Computed values

4H-SiC, Rh on the Si site, 4H polytype, hexagonal (h) Si site, charge +1, no free-carrier scattering, 1e20 defects/cm³ / HSE06 (partly with r2SCAN force constants) + T-matrix and Boltzmann transport (remark: the same calculation in r2SCAN missed its lab check on dopants that give free carriers; the defect's scattering is probably a little low; from a small supercell, whose images affect the defect strongly) / mean phonon-defect scattering rate from the force-constant change alone (2 THz): 0.053 ns⁻¹ / mean phonon-defect scattering rate from the force-constant change alone (3 THz): 0.29 ns⁻¹ / mean phonon-defect scattering rate from the force-constant change alone (4 THz): 1.0 ns⁻¹ / mean phonon-defect scattering rate from the force-constant change alone (6 THz): 11 ns⁻¹ / mean phonon-defect scattering rate from the force-constant change alone (8 THz): 110 ns⁻¹ / mean phonon-defect scattering rate from the force-constant change alone (12 THz): 56 ns⁻¹
BN (space group F-43m), As on N's site, neutral, 1e20 defects/cm³ / r2SCAN + T-matrix and Boltzmann transport (remark: this method missed its lab check) / mean phonon-defect scattering rate from the force-constant change alone (3 THz): 0.022 ns⁻¹ / mean phonon-defect scattering rate from the force-constant change alone (4 THz): 0.071 ns⁻¹ / mean phonon-defect scattering rate from the force-constant change alone (6 THz): 0.42 ns⁻¹ / mean phonon-defect scattering rate from the force-constant change alone (8 THz): 1.6 ns⁻¹ / mean phonon-defect scattering rate from the force-constant change alone (12 THz): 11 ns⁻¹ / mean phonon-defect scattering rate from the force-constant change alone (16 THz): 62 ns⁻¹
wurtzite AlN (space group P63mc), interstitial Mo, neutral, 1e20 defects/cm³ / PBEsol (partly with r2SCAN force constants) + T-matrix and Boltzmann transport (remark: the same calculation in r2SCAN missed its lab check; from a small supercell, whose images affect the defect strongly) / mean phonon-defect scattering rate from the force-constant change alone (2 THz): 0.30 ns⁻¹ / mean phonon-defect scattering rate from the force-constant change alone (3 THz): 1.5 ns⁻¹ / mean phonon-defect scattering rate from the force-constant change alone (4 THz): 5.1 ns⁻¹ / mean phonon-defect scattering rate from the force-constant change alone (6 THz): 100 ns⁻¹ / mean phonon-defect scattering rate from the force-constant change alone (8 THz): 160 ns⁻¹ / mean phonon-defect scattering rate from the force-constant change alone (12 THz): 230 ns⁻¹
zincblende GeSi (space group No. 216), Ta on the Ge site, ordered model, charge -1, 2 unpaired electrons, no free-carrier scattering, 1e20 defects/cm³ / HSE06 (partly with r2SCAN force constants) + T-matrix and Boltzmann transport (remark: the same calculation in r2SCAN missed its lab check on dopants that give free carriers; leaves out scattering by the defect's spin or reorientation; from a small supercell, whose images affect the defect strongly; the real, disordered material conducts heat much less well) / mean phonon-defect scattering rate from the force-constant change alone (0.5 THz): 0.033 ns⁻¹ / mean phonon-defect scattering rate from the force-constant change alone (1 THz): 0.56 ns⁻¹ / mean phonon-defect scattering rate from the force-constant change alone (1.5 THz): 3.3 ns⁻¹ / mean phonon-defect scattering rate from the force-constant change alone (2 THz): 17 ns⁻¹ / mean phonon-defect scattering rate from the force-constant change alone (3 THz): 130 ns⁻¹ / mean phonon-defect scattering rate from the force-constant change alone (4 THz): 63 ns⁻¹
cubic GaSb, In on the Ga site, neutral, 1e20 defects/cm³ / PBEsol (partly with r2SCAN force constants) + T-matrix and Boltzmann transport (remark: the same calculation in r2SCAN missed its lab check; the host's gap nearly or wholly closes in this functional) / mean phonon-defect scattering rate from the force-constant change alone (0.5 THz): 0.0084 ns⁻¹ / mean phonon-defect scattering rate from the force-constant change alone (1 THz): 0.33 ns⁻¹ / mean phonon-defect scattering rate from the force-constant change alone (1.5 THz): 16 ns⁻¹ / mean phonon-defect scattering rate from the force-constant change alone (2 THz): 8.3 ns⁻¹ / mean phonon-defect scattering rate from the force-constant change alone (3 THz): 0.30 ns⁻¹
diamond-cubic Ge (space group Fd-3m), Te on Ge's site, charge +2, no free-carrier scattering, 1e20 defects/cm³ / HSE06 (partly with r2SCAN force constants) + T-matrix and Boltzmann transport (remark: the same calculation in r2SCAN missed its lab check on dopants that give free carriers; from a small supercell, whose images affect the defect strongly) / mean phonon-defect scattering rate from the force-constant change alone (0.5 THz): 0.010 ns⁻¹ / mean phonon-defect scattering rate from the force-constant change alone (1 THz): 0.19 ns⁻¹ / mean phonon-defect scattering rate from the force-constant change alone (1.5 THz): 1.4 ns⁻¹ / mean phonon-defect scattering rate from the force-constant change alone (2 THz): 15 ns⁻¹ / mean phonon-defect scattering rate from the force-constant change alone (3 THz): 14 ns⁻¹ / mean phonon-defect scattering rate from the force-constant change alone (4 THz): 6.0 ns⁻¹
wurtzite GaN (space group No. 186), Hf on the Ga site, charge +1, no free-carrier scattering, 1e20 defects/cm³ / PBEsol (partly with r2SCAN force constants) + T-matrix and Boltzmann transport (remark: the same calculation in r2SCAN missed its lab check on dopants that give free carriers; the defect's scattering is probably a little low; from a small supercell, whose images affect the defect strongly) / mean phonon-defect scattering rate from the force-constant change alone (1 THz): 0.077 ns⁻¹ / mean phonon-defect scattering rate from the force-constant change alone (1.5 THz): 0.40 ns⁻¹ / mean phonon-defect scattering rate from the force-constant change alone (2 THz): 1.3 ns⁻¹ / mean phonon-defect scattering rate from the force-constant change alone (3 THz): 7.9 ns⁻¹ / mean phonon-defect scattering rate from the force-constant change alone (4 THz): 29 ns⁻¹ / mean phonon-defect scattering rate from the force-constant change alone (6 THz): 12 ns⁻¹
diamond (C), substitutional Na, charge +1, 2 unpaired electrons, no free-carrier scattering, 1e20 defects/cm³ / r2SCAN + T-matrix and Boltzmann transport (remark: this method missed its lab check on dopants that give free carriers; leaves out scattering by the defect's spin or reorientation; rough, as its spin state depends on the k-points) / mean phonon-defect scattering rate from the force-constant change alone (4 THz): 2.3 ns⁻¹ / mean phonon-defect scattering rate from the force-constant change alone (6 THz): 34 ns⁻¹ / mean phonon-defect scattering rate from the force-constant change alone (8 THz): 680 ns⁻¹ / mean phonon-defect scattering rate from the force-constant change alone (12 THz): 70 ns⁻¹ / mean phonon-defect scattering rate from the force-constant change alone (16 THz): 140 ns⁻¹ / mean phonon-defect scattering rate from the force-constant change alone (24 THz): 120 ns⁻¹
sphalerite ZnSe, Sn on the Zn site, charge +2, no free-carrier scattering, 1e20 defects/cm³ / PBEsol (partly with r2SCAN force constants) + T-matrix and Boltzmann transport (remark: the same calculation in r2SCAN missed its lab check on dopants that give free carriers; the defect's scattering is probably a little low; the change in the bonds probably reaches beyond the atoms calculated) / mean phonon-defect scattering rate from the force-constant change alone (0.5 THz): 0.029 ns⁻¹ / mean phonon-defect scattering rate from the force-constant change alone (1 THz): 0.52 ns⁻¹ / mean phonon-defect scattering rate from the force-constant change alone (1.5 THz): 9.9 ns⁻¹ / mean phonon-defect scattering rate from the force-constant change alone (2 THz): 56 ns⁻¹ / mean phonon-defect scattering rate from the force-constant change alone (3 THz): 15 ns⁻¹
B3 AlAs, H interstitial, charge +1, no free-carrier scattering, 1e20 defects/cm³ / HSE06 (partly with r2SCAN force constants) + T-matrix and Boltzmann transport (remark: the same calculation in r2SCAN missed its lab check on dopants that give free carriers; the defect's scattering is probably a little low; rough, as an atom is too loosely held to be harmonic) / mean phonon-defect scattering rate from the force-constant change alone (0.5 THz): 0.099 ns⁻¹ / mean phonon-defect scattering rate from the force-constant change alone (1 THz): 2.6 ns⁻¹ / mean phonon-defect scattering rate from the force-constant change alone (1.5 THz): 44 ns⁻¹ / mean phonon-defect scattering rate from the force-constant change alone (2 THz): 140 ns⁻¹ / mean phonon-defect scattering rate from the force-constant change alone (3 THz): 56 ns⁻¹ / mean phonon-defect scattering rate from the force-constant change alone (4 THz): 32 ns⁻¹
beta-Si3N4 (space group P63/m), Sb on Si's site, charge -1, Sb relaxed off the site, like an interstitial beside a vacancy, no free-carrier scattering, 1e20 defects/cm³ / HSE06 (partly with r2SCAN force constants) + T-matrix and Boltzmann transport (remark: the same calculation in r2SCAN missed its lab check on dopants that give free carriers; the defect's scattering is probably a little low; this method makes the pure crystal's conductivity far too high) / mean phonon-defect scattering rate from the force-constant change alone (2 THz): 1.1 ns⁻¹ / mean phonon-defect scattering rate from the force-constant change alone (3 THz): 15 ns⁻¹ / mean phonon-defect scattering rate from the force-constant change alone (4 THz): 18 ns⁻¹ / mean phonon-defect scattering rate from the force-constant change alone (6 THz): 190 ns⁻¹ / mean phonon-defect scattering rate from the force-constant change alone (8 THz): 170 ns⁻¹ / mean phonon-defect scattering rate from the force-constant change alone (12 THz): 150 ns⁻¹
beta-Ga2O3 (space group No. 12), C on the O site, threefold (two tetrahedral Ga neighbors) O site, neutral, C relaxed off the site, 1e20 defects/cm³ / HSE06 (partly with r2SCAN force constants) + T-matrix and Boltzmann transport (remark: the same calculation in r2SCAN missed its lab check; the longest shear waves are probably too slow) / mean phonon-defect scattering rate from the force-constant change alone (1 THz): 0.20 ns⁻¹
cubic InAs (space group No. 216), P on the As site, neutral, 1e20 defects/cm³ / r2SCAN + T-matrix and Boltzmann transport (remark: this method missed its lab check; the host's gap nearly or wholly closes in this functional) / mean phonon-defect scattering rate from the force-constant change alone (0.5 THz): 0.0016 ns⁻¹ / mean phonon-defect scattering rate from the force-constant change alone (1 THz): 0.057 ns⁻¹ / mean phonon-defect scattering rate from the force-constant change alone (1.5 THz): 2.4 ns⁻¹ / mean phonon-defect scattering rate from the force-constant change alone (2 THz): 5.2 ns⁻¹
wurtzite ZnO, C on the Zn site, charge +2, C relaxed off the site, no free-carrier scattering, 1e20 defects/cm³ / r2SCAN + T-matrix and Boltzmann transport (remark: this method missed its lab check on dopants that give free carriers; the defect's scattering is probably a little low; rough, as an atom is too loosely held to be harmonic) / mean phonon-defect scattering rate from the force-constant change alone (1.5 THz): 120 ns⁻¹ / mean phonon-defect scattering rate from the force-constant change alone (2 THz): 120 ns⁻¹ / mean phonon-defect scattering rate from the force-constant change alone (3 THz): 120 ns⁻¹ / mean phonon-defect scattering rate from the force-constant change alone (4 THz): 120 ns⁻¹
zincblende InP (space group No. 216), B interstitial, charge +1, no free-carrier scattering, 1e20 defects/cm³ / HSE06 (partly with r2SCAN force constants) + T-matrix and Boltzmann transport (remark: the same calculation in r2SCAN missed its lab check on dopants that give free carriers; the defect's scattering is probably a little low) / mean phonon-defect scattering rate from the force-constant change alone (0.5 THz): 0.061 ns⁻¹ / mean phonon-defect scattering rate from the force-constant change alone (1 THz): 2.5 ns⁻¹ / mean phonon-defect scattering rate from the force-constant change alone (1.5 THz): 81 ns⁻¹ / mean phonon-defect scattering rate from the force-constant change alone (2 THz): 51 ns⁻¹ / mean phonon-defect scattering rate from the force-constant change alone (3 THz): 38 ns⁻¹
baddeleyite-type HfO2, Ni interstitial, charge +2, no free-carrier scattering, 1e20 defects/cm³ / HSE06 (partly with r2SCAN force constants) + T-matrix and Boltzmann transport (remark: the same calculation in r2SCAN missed its lab check on dopants that give free carriers; the defect's scattering is probably a little low; the host's anharmonic force constants fit less well than usual) / mean phonon-defect scattering rate from the force-constant change alone (1.5 THz): 3.0 ns⁻¹ / mean phonon-defect scattering rate from the force-constant change alone (2 THz): 7.8 ns⁻¹ / mean phonon-defect scattering rate from the force-constant change alone (3 THz): 33 ns⁻¹ / mean phonon-defect scattering rate from the force-constant change alone (4 THz): 65 ns⁻¹ / mean phonon-defect scattering rate from the force-constant change alone (6 THz): 110 ns⁻¹ / mean phonon-defect scattering rate from the force-constant change alone (8 THz): 95 ns⁻¹
α-Al2O3 (space group No. 167), In on the Al site, charge -2, In relaxed off the site, no free-carrier scattering, 1e20 defects/cm³ / HSE06 (partly with r2SCAN force constants) + T-matrix and Boltzmann transport (remark: the same calculation in r2SCAN missed its lab check on dopants that give free carriers; the defect's scattering is probably a little low) / mean phonon-defect scattering rate from the force-constant change alone (2 THz): 1.8 ns⁻¹ / mean phonon-defect scattering rate from the force-constant change alone (3 THz): 8.3 ns⁻¹ / mean phonon-defect scattering rate from the force-constant change alone (4 THz): 26 ns⁻¹ / mean phonon-defect scattering rate from the force-constant change alone (6 THz): 270 ns⁻¹ / mean phonon-defect scattering rate from the force-constant change alone (8 THz): 220 ns⁻¹ / mean phonon-defect scattering rate from the force-constant change alone (12 THz): 270 ns⁻¹
zincblende AlP (space group No. 216), H on the P site, neutral, H relaxed off the site, like an interstitial beside a vacancy, 1e20 defects/cm³ / HSE06 (partly with r2SCAN force constants) + T-matrix and Boltzmann transport (remark: the same calculation in r2SCAN missed its lab check) / mean phonon-defect scattering rate from the force-constant change alone (1 THz): 0.52 ns⁻¹ / mean phonon-defect scattering rate from the force-constant change alone (1.5 THz): 4.2 ns⁻¹ / mean phonon-defect scattering rate from the force-constant change alone (2 THz): 39 ns⁻¹ / mean phonon-defect scattering rate from the force-constant change alone (3 THz): 160 ns⁻¹ / mean phonon-defect scattering rate from the force-constant change alone (4 THz): 100 ns⁻¹ / mean phonon-defect scattering rate from the force-constant change alone (6 THz): 99 ns⁻¹
zinc indium gallium oxide ZnInGaO4 (space group No. 160), Be on the Ga site, ordered model, charge -1, no free-carrier scattering, 1e20 defects/cm³ / HSE06 (partly with r2SCAN force constants) + T-matrix and Boltzmann transport (remark: the same calculation in r2SCAN missed its lab check on dopants that give free carriers; the defect's scattering is probably a little low; the real, disordered material conducts heat much less well) / mean phonon-defect scattering rate from the force-constant change alone (0.5 THz): 0.020 ns⁻¹ / mean phonon-defect scattering rate from the force-constant change alone (1 THz): 0.26 ns⁻¹ / mean phonon-defect scattering rate from the force-constant change alone (1.5 THz): 1.3 ns⁻¹ / mean phonon-defect scattering rate from the force-constant change alone (2 THz): 5.6 ns⁻¹ / mean phonon-defect scattering rate from the force-constant change alone (3 THz): 50 ns⁻¹ / mean phonon-defect scattering rate from the force-constant change alone (4 THz): 72 ns⁻¹
monoclinic ZrO2 (space group P21/c), Mg on Zr's site, charge -2, no free-carrier scattering, 1e20 defects/cm³ / PBEsol (partly with r2SCAN force constants) + T-matrix and Boltzmann transport (remark: the same calculation in r2SCAN missed its lab check on dopants that give free carriers; the defect's scattering is probably a little low; the host's anharmonic force constants fit less well than usual) / mean phonon-defect scattering rate from the force-constant change alone (1.5 THz): 5.0 ns⁻¹ / mean phonon-defect scattering rate from the force-constant change alone (2 THz): 23 ns⁻¹ / mean phonon-defect scattering rate from the force-constant change alone (3 THz): 110 ns⁻¹ / mean phonon-defect scattering rate from the force-constant change alone (4 THz): 110 ns⁻¹ / mean phonon-defect scattering rate from the force-constant change alone (6 THz): 100 ns⁻¹ / mean phonon-defect scattering rate from the force-constant change alone (8 THz): 120 ns⁻¹
zinc-blende GaAs (space group F-43m), Bi on Ga's site, neutral, 1e20 defects/cm³ / PBEsol (partly with r2SCAN force constants) + T-matrix and Boltzmann transport (remark: the same calculation in r2SCAN missed its lab check; from a small supercell, whose images affect the defect strongly) / mean phonon-defect scattering rate from the force-constant change alone (0.5 THz): 0.22 ns⁻¹ / mean phonon-defect scattering rate from the force-constant change alone (1 THz): 6.9 ns⁻¹ / mean phonon-defect scattering rate from the force-constant change alone (1.5 THz): 140 ns⁻¹ / mean phonon-defect scattering rate from the force-constant change alone (2 THz): 63 ns⁻¹ / mean phonon-defect scattering rate from the force-constant change alone (3 THz): 43 ns⁻¹ / mean phonon-defect scattering rate from the force-constant change alone (4 THz): 5.7 ns⁻¹
Si-I, W interstitial, neutral, 1e20 defects/cm³ / r2SCAN + T-matrix and Boltzmann transport (remark: this method missed its lab check) / mean phonon-defect scattering rate from the force-constant change alone (1 THz): 0.028 ns⁻¹ / mean phonon-defect scattering rate from the force-constant change alone (1.5 THz): 0.18 ns⁻¹ / mean phonon-defect scattering rate from the force-constant change alone (2 THz): 0.78 ns⁻¹ / mean phonon-defect scattering rate from the force-constant change alone (3 THz): 19 ns⁻¹ / mean phonon-defect scattering rate from the force-constant change alone (4 THz): 140 ns⁻¹ / mean phonon-defect scattering rate from the force-constant change alone (6 THz): 150 ns⁻¹
cubic BP, Na interstitial, charge +1, no free-carrier scattering, 1e20 defects/cm³ / r2SCAN + T-matrix and Boltzmann transport (remark: this method missed its lab check on dopants that give free carriers) / mean phonon-defect scattering rate from the force-constant change alone (1.5 THz): 0.033 ns⁻¹ / mean phonon-defect scattering rate from the force-constant change alone (2 THz): 0.11 ns⁻¹ / mean phonon-defect scattering rate from the force-constant change alone (3 THz): 0.55 ns⁻¹ / mean phonon-defect scattering rate from the force-constant change alone (4 THz): 1.8 ns⁻¹ / mean phonon-defect scattering rate from the force-constant change alone (6 THz): 12 ns⁻¹ / mean phonon-defect scattering rate from the force-constant change alone (8 THz): 65 ns⁻¹
tetragonal rutile SnO2, Ca on the Sn site, charge -2, no free-carrier scattering, 1e20 defects/cm³ / PBEsol (partly with r2SCAN force constants) + T-matrix and Boltzmann transport (remark: the same calculation in r2SCAN missed its lab check on dopants that give free carriers; the defect's scattering is probably a little low) / mean phonon-defect scattering rate from the force-constant change alone (1.5 THz): 0.96 ns⁻¹ / mean phonon-defect scattering rate from the force-constant change alone (2 THz): 11 ns⁻¹ / mean phonon-defect scattering rate from the force-constant change alone (3 THz): 60 ns⁻¹ / mean phonon-defect scattering rate from the force-constant change alone (4 THz): 61 ns⁻¹ / mean phonon-defect scattering rate from the force-constant change alone (6 THz): 110 ns⁻¹ / mean phonon-defect scattering rate from the force-constant change alone (8 THz): 74 ns⁻¹
zincblende GaP, Si on the P site, charge -1, no free-carrier scattering, 1e20 defects/cm³ / PBEsol (partly with r2SCAN force constants) + T-matrix and Boltzmann transport (remark: the same calculation in r2SCAN missed its lab check on dopants that give free carriers; the defect's scattering is probably a little low) / mean phonon-defect scattering rate from the force-constant change alone (0.5 THz): 0.0013 ns⁻¹ / mean phonon-defect scattering rate from the force-constant change alone (1 THz): 0.026 ns⁻¹ / mean phonon-defect scattering rate from the force-constant change alone (1.5 THz): 0.20 ns⁻¹ / mean phonon-defect scattering rate from the force-constant change alone (2 THz): 1.6 ns⁻¹ / mean phonon-defect scattering rate from the force-constant change alone (3 THz): 24 ns⁻¹
rutile GeO2 (space group P42/mnm), In on Ge's site, charge -1, no free-carrier scattering, 1e20 defects/cm³ / HSE06 (partly with r2SCAN force constants) + T-matrix and Boltzmann transport (remark: the same calculation in r2SCAN missed its lab check on dopants that give free carriers; the defect's scattering is probably a little low) / mean phonon-defect scattering rate from the force-constant change alone (1.5 THz): 0.22 ns⁻¹ / mean phonon-defect scattering rate from the force-constant change alone (2 THz): 0.65 ns⁻¹ / mean phonon-defect scattering rate from the force-constant change alone (3 THz): 4.7 ns⁻¹ / mean phonon-defect scattering rate from the force-constant change alone (4 THz): 67 ns⁻¹ / mean phonon-defect scattering rate from the force-constant change alone (6 THz): 58 ns⁻¹ / mean phonon-defect scattering rate from the force-constant change alone (8 THz): 79 ns⁻¹
magnesium oxide MgO (space group No. 225), Au on the Mg site, charge -1, no free-carrier scattering, 1e20 defects/cm³ / HSE06 (partly with r2SCAN force constants) + T-matrix and Boltzmann transport (remark: the same calculation in r2SCAN missed its lab check on dopants that give free carriers; the defect's scattering is probably a little low) / mean phonon-defect scattering rate from the force-constant change alone (2 THz): 0.98 ns⁻¹ / mean phonon-defect scattering rate from the force-constant change alone (3 THz): 4.9 ns⁻¹ / mean phonon-defect scattering rate from the force-constant change alone (4 THz): 41 ns⁻¹ / mean phonon-defect scattering rate from the force-constant change alone (6 THz): 74 ns⁻¹ / mean phonon-defect scattering rate from the force-constant change alone (8 THz): 130 ns⁻¹ / mean phonon-defect scattering rate from the force-constant change alone (12 THz): 190 ns⁻¹
c-BAs, Al interstitial, charge +1, no free-carrier scattering, 1e20 defects/cm³ / r2SCAN + T-matrix and Boltzmann transport (remark: this method missed its lab check on dopants that give free carriers; rough, as its electronic state depends on the k-points) / mean phonon-defect scattering rate from the force-constant change alone (1.5 THz): 0.43 ns⁻¹ / mean phonon-defect scattering rate from the force-constant change alone (2 THz): 1.5 ns⁻¹ / mean phonon-defect scattering rate from the force-constant change alone (3 THz): 10 ns⁻¹ / mean phonon-defect scattering rate from the force-constant change alone (4 THz): 59 ns⁻¹ / mean phonon-defect scattering rate from the force-constant change alone (6 THz): 100 ns⁻¹ / mean phonon-defect scattering rate from the force-constant change alone (8 THz): 96 ns⁻¹